When Nb7Co6 μ phase (+1.5% biaxial strain in the (0001) plane) is calculated with PBE, the (0001) out-of-plane strain is -1.133 %.
We ran PBE on GeSiO4 in P63 (-1% biaxial strain in the (0001) plane) and found that its (0001) out-of-plane strain is 0.301 %.
We ran PBE on Hf3NbN4 in R-3m, No. 166 (-2% biaxial strain in the (0001) plane) and found that its (0001) out-of-plane strain is 1.894 %.
We ran r2SCAN on Zr4Al3 in P6/mmm, No. 191 (+2.4% biaxial strain in the (0001) plane) and found that its (0001) out-of-plane strain is -1.234 %.
When Be2Zn3S3Se2 in R3m (-1.5% biaxial strain in the (0001) plane) is calculated with PBEsol, the (0001) out-of-plane strain is 0.810 %.
We ran PBE on Ti4CrC5 in R-3m (-0.5% biaxial strain in the (0001) plane) and found that its (0001) out-of-plane strain is 0.295 %.
When AlGaO3 in R-3 (-1.5% biaxial strain in the (0001) plane) is calculated with PBEsol, the (0001) out-of-plane strain is 0.960 %.
We ran LDA on delafossite PdCoO2 in R-3m (-1% biaxial strain in the (0001) plane) and found that its (0001) out-of-plane strain is 0.574 %.
We ran rev-vdW-DF2 on ordered W0.25Mo0.75SeTe in P-6m2, No. 187 (+2% biaxial strain in the (0001) plane) and found that its (0001) out-of-plane strain is -1.102 %.
When Li2GeTeO6 in R3, No. 146 (-1% biaxial strain in the (0001) plane) is calculated with PBE, the (0001) out-of-plane strain is 0.598 %.
When Pt6GeSi2 in P-6 (-1.5% biaxial strain in the (0001) plane) is calculated with r2SCAN, the (0001) out-of-plane strain is 2.357 %.
When Hf2Ti2AlN3 in P6_3/mmc, No. 194 (-1% biaxial strain in the (0001) plane) is calculated with r2SCAN, the (0001) out-of-plane strain is 0.675 %.
When Ti8Al4CN3 in P-3m1, No. 164 (-2% biaxial strain in the (0001) plane) is calculated with r2SCAN, the (0001) out-of-plane strain is 1.160 %.
When InGa2N3 in R3 (+2.4% biaxial strain in the (0001) plane) is calculated with PBE, the (0001) out-of-plane strain is -1.319 %.
When Ge3Sn3N8 in P-6 (-1.2% biaxial strain in the (0001) plane) is calculated with PBE, the (0001) out-of-plane strain is 0.350 %.
We ran PBE on Si5P6O25 in R-3, No. 148 (+3.6% biaxial strain in the (0001) plane) and found that its (0001) out-of-plane strain is -2.512 %.
We ran PBEsol on alpha-GeTe in R3m (-0.8% biaxial strain in the (0001) plane) and found that its (0001) out-of-plane strain is 0.737 %.
When ordered SnS0.6Se1.4 in P3m1, No. 156 (-3% biaxial strain in the (0001) plane) is calculated with r2SCAN+D3(BJ), the (0001) out-of-plane strain is 2.308 %.
We ran PBEsol on Sn2GeTe3 in P-3m1 (-2% biaxial strain in the (0001) plane) and found that its (0001) out-of-plane strain is 1.945 %.
We ran rev-vdW-DF2 on NbMoSSe3 in P3m1, No. 156 (+0.5% biaxial strain in the (0001) plane) and found that its (0001) out-of-plane strain is -0.214 %.
We ran r2SCAN on NiAs-type TiAs in P6_3/mmc, No. 194 (+1.6% biaxial strain in the (0001) plane) and found that its (0001) out-of-plane strain is -1.460 %.
We ran r2SCAN on K6ZnSe4 in P6_3mc, No. 186 (-0.75% biaxial strain in the (0001) plane) and found that its (0001) out-of-plane strain is 0.799 %.
When ordered Mg0.5Zn0.5O in R-3m, No. 166 (-2.4% biaxial strain in the (0001) plane) is calculated with PBE, the (0001) out-of-plane strain is 1.393 %.
We ran PBE+D3(BJ) on ZrSn4S10 in P-3m1 (-0.8% biaxial strain in the (0001) plane) and found that its (0001) out-of-plane strain is 0.592 %.